crystal  space group  case  experiment  functional  remark  result
Mo3Al4  I4/mmm  -  -  r²SCAN  -  ρ 6.180 g/cm³; mean nearest-neighbour (NN) spacing 2.682 Å; lattice parameter a 3.204 Å; lattice constant c 20.72 Å; average distance from the Mo site to its first coordination shell 2.700 Å
Ta3NbO5  Cm  -  -  r²SCAN  -  ρ 11.19 g/cm³; mean nearest-neighbour (NN) spacing 2.115 Å; lattice parameter a 10.22 Å; length of lattice vector b 4.048 Å; lattice constant c 6.790 Å; β (conventional cell) 130.9 °
Pd4Ag2AlZn  P4/mmm  -  -  r²SCAN  -  ρ 10.15 g/cm³; mean nearest-neighbour (NN) spacing 2.648 Å; lattice parameter a 4.126 Å; lattice constant c 7.049 Å; average nearest-neighbor distance at the 12-coordinate Al site 2.692 Å
Pb2In2S3Po2  P-3m1  -  -  r2SCAN+rVV10  -  ρ 7.541 g/cm³; mean nearest-neighbour (NN) spacing 2.935 Å; lattice parameter a 4.192 Å; lattice constant c 16.76 Å; average nearest-neighbor distance at the 6-coordinate In site 2.923 Å
Lu2Co3NiSi4  Ibam  Ibam order with 50% unlike pairs  -  r²SCAN  -  ρ 8.296 g/cm³; mean nearest-neighbour (NN) spacing 2.382 Å; lattice parameter a 5.395 Å; length of lattice vector b 10.75 Å; lattice constant c 9.632 Å
Mo4SiC2P  P-6m2  -  -  r²SCAN  -  ρ 7.594 g/cm³; mean nearest-neighbour (NN) spacing 2.248 Å; lattice parameter a 3.150 Å; lattice constant c 11.88 Å; average nearest-neighbor distance at the 3-coordinate Mo site 2.138 Å
CaLaGaGe  Amm2  -  -  r²SCAN  -  ρ 5.035 g/cm³; mean nearest-neighbour (NN) spacing 2.902 Å; lattice parameter a 4.146 Å; length of lattice vector b 4.572 Å; lattice constant c 11.18 Å; average nearest-neighbor distance at the 2-coordinate Ge site 2.633 Å
MgAl2HfO6  R3  -  -  r²SCAN  -  ρ 6.064 g/cm³; mean nearest-neighbour (NN) spacing 1.902 Å; lattice parameter a 5.023 Å; lattice constant c 13.26 Å; average nearest-neighbor distance at the 6-coordinate Hf site 2.086 Å
ordered Sr0.5Ca0.5Se2  Cmmm  -  -  GGA-PBEsol  -  ρ 4.477 g/cm³; mean nearest-neighbour (NN) spacing 2.795 Å
Nb3Ag  Pm-3n  -  -  r²SCAN  -  ρ 9.005 g/cm³; mean nearest-neighbour (NN) spacing 2.689 Å; lattice parameter a 5.224 Å; average nearest-neighbor distance at the 12-coordinate Ag site 2.920 Å
SnTi3C2Se2  P3m1  -  -  r²SCAN  -  ρ 5.900 g/cm³; mean nearest-neighbour (NN) spacing 2.317 Å; lattice parameter a 3.318 Å; lattice constant c 13.12 Å; average nearest-neighbor distance at the 3-coordinate Sn site 2.507 Å
C7H6N4Se  P-1  -  -  r2SCAN+D3(BJ)  -  ρ 1.905 g/cm³; mean nearest-neighbour (NN) spacing 1.235 Å; lattice parameter a 3.828 Å; length of lattice vector b 8.350 Å; lattice constant c 12.50 Å; average nearest-neighbor distance at the 2-coordinate Se site 1.842 Å
Co7Ir  I4/mmm  -  -  GGA-PBEsol  -  ρ 11.28 g/cm³; mean nearest-neighbour (NN) spacing 2.409 Å; lattice parameter a 4.071 Å; lattice constant c 10.74 Å; average distance from the Co site to its first coordination shell 2.547 Å
PbGe3Te4  Cm  -  -  HSE  -  ρ 6.568 g/cm³; mean nearest-neighbour (NN) spacing 2.853 Å
FeRh4In5  P4/mmm  -  -  GGA-PBEsol  -  ρ 10.74 g/cm³; mean nearest-neighbour (NN) spacing 2.747 Å; lattice parameter a 3.147 Å; lattice constant c 16.25 Å; average nearest-neighbor distance at the 8-coordinate Rh site 2.761 Å
ZnPd2Ag  Fm-3m  -  -  r²SCAN  -  ρ 10.65 g/cm³; mean nearest-neighbour (NN) spacing 2.694 Å; lattice parameter a 6.221 Å; average nearest-neighbor distance at the 8-coordinate Zn site 2.694 Å
MnFePdNi5  Amm2  -  -  r²SCAN  -  ρ 9.087 g/cm³; mean nearest-neighbour (NN) spacing 2.485 Å; lattice parameter a 3.579 Å; length of lattice vector b 7.203 Å; lattice constant c 7.240 Å; average nearest-neighbor distance at the 12-coordinate Pd site 2.575 Å
Ba2Pd3Bi3  Immm  -  -  r²SCAN  -  ρ 8.798 g/cm³; mean nearest-neighbour (NN) spacing 2.954 Å; lattice parameter a 4.790 Å; length of lattice vector b 4.870 Å; lattice constant c 39.51 Å; average distance from the Bi site to its first coordination shell 2.857 Å
Ba2SnI6  R-3m  -  -  r2SCAN+rVV10  -  ρ 4.468 g/cm³; mean nearest-neighbour (NN) spacing 3.366 Å; lattice parameter a 4.892 Å; lattice constant c 62.11 Å; average nearest-neighbor distance at the 6-coordinate Ba site 3.419 Å
ordered Ta0.5Nb0.5W0.5Mo0.5  P4/nmm  -  Ta0.5Nb0.5W0.5Mo0.5 (bcc, Im-3m): density = 13.75 g/cm³ (as-cast, near-equiatomic)  r²SCAN  -  ρ 13.71 g/cm³; mean nearest-neighbour (NN) spacing 2.790 Å
TiVO3  Pm-3m  -  -  GGA-PBEsol  not the ground state  ρ 4.811 g/cm³; mean nearest-neighbour (NN) spacing 2.004 Å; lattice parameter a 3.701 Å; average nearest-neighbor distance at the 6-coordinate V site 1.850 Å
wurtzite ZnS  P63mc  started as wurtzite  density = 4.09 g/cm³ (wurtzite 2H, X-ray density), a = 3.811, c = 6.234 Å (wurtzite, artificial material, X-ray diffraction)  HSE  -  ρ 4.057 g/cm³; mean nearest-neighbour (NN) spacing 2.347 Å; lattice parameter a 3.831 Å; lattice constant c 6.275 Å; minimum nearest-neighbour distance for Zn 2.347 Å
Cu2BiSbS2H4  Amm2  -  -  r²SCAN  -  ρ 5.306 g/cm³; mean nearest-neighbour (NN) spacing 2.060 Å; lattice parameter a 6.496 Å; length of lattice vector b 3.868 Å; lattice constant c 13.10 Å; average distance from the H site to its first coordination shell 2.312 Å
Ca2Rh  Pnma  -  -  r²SCAN  -  ρ 4.053 g/cm³; mean nearest-neighbour (NN) spacing 2.942 Å; lattice parameter a 7.529 Å; length of lattice vector b 4.385 Å; lattice constant c 9.087 Å; minimum nearest-neighbour distance for Rh 2.880 Å
Cr3Al2C2  Cmmm  -  -  GGA-PBEsol  not the ground state  ρ 5.181 g/cm³; mean nearest-neighbour (NN) spacing 2.104 Å; lattice parameter a 2.751 Å; length of lattice vector b 19.64 Å; lattice constant c 2.775 Å; average nearest-neighbor distance at the 2-coordinate C site 1.960 Å
Ta3W3Ti2  Immm  -  -  r²SCAN  -  ρ 14.66 g/cm³; mean nearest-neighbour (NN) spacing 2.734 Å; lattice parameter a 3.235 Å; length of lattice vector b 4.534 Å; lattice constant c 18.38 Å; average nearest-neighbor distance at the 8-coordinate Ti site 2.807 Å
Sn2MnTe2F2  P-4m2  -  -  GGA-PBEsol  -  ρ 6.208 g/cm³; mean nearest-neighbour (NN) spacing 2.560 Å; lattice parameter a 4.077 Å; lattice constant c 9.421 Å; average nearest-neighbor distance at the 4-coordinate Mn site 2.640 Å
AgTlSiSe4  I-4  -  -  r²SCAN  -  ρ 5.877 g/cm³; mean nearest-neighbour (NN) spacing 2.403 Å; lattice parameter a 5.791 Å; lattice constant c 11.06 Å; average nearest-neighbor distance at the 4-coordinate Tl site 2.706 Å
SrCoIn  Pnma  -  -  GGA-PBEsol  -  ρ 6.554 g/cm³; mean nearest-neighbour (NN) spacing 2.811 Å; lattice parameter a 7.459 Å; length of lattice vector b 4.368 Å; lattice constant c 8.130 Å; average nearest-neighbor distance at the 9-coordinate Co site 2.958 Å
Sc6CoZn5  Immm  -  -  r²SCAN  -  ρ 5.078 g/cm³; mean nearest-neighbour (NN) spacing 2.798 Å; lattice parameter a 4.643 Å; length of lattice vector b 6.654 Å; lattice constant c 13.88 Å; average nearest-neighbor distance at the 8-coordinate Co site 2.773 Å
C2H9N4S4P  Cc  -  -  rVV10  -  ρ 1.599 g/cm³; mean nearest-neighbour (NN) spacing 1.266 Å; lattice parameter a 7.683 Å; length of lattice vector b 7.410 Å; lattice constant c 18.16 Å; β (conventional cell) 94.10 °
carbon diselenide (CSe2)  Pa-3  -  -  r2SCAN+rVV10  -  ρ 3.207 g/cm³; mean nearest-neighbour (NN) spacing 1.692 Å; lattice parameter a 7.061 Å; minimum nearest-neighbour distance for C 1.692 Å